DFT results

Within MACE-MPA-0 (machine-learned potential), CaCl2-type GeO2 (space group Pnnm) (at 4.5 GPa) is found to have a lowest optical-branch frequency at the BZ center (negative for an imaginary mode) of 154.1 cm-1.
Within LDA, tetragonal CHN (space group I4mm) (at 6 GPa) is found to have a lowest optical-branch frequency at the BZ center (negative for an imaginary mode) of 352.6 cm-1.
Ag7Sn (space group Fm-3m) was studied in PBEsol, where its lowest optical-branch frequency at the BZ center (negative for an imaginary mode) equals 68.26 cm-1.
ThCr2Si2-type LaNi2As2 (+1.5% biaxial strain in the (001) plane, other dimensions held) was studied in r²SCAN, where its lowest optical-branch frequency at the BZ center (negative for an imaginary mode) equals -37.95 cm-1.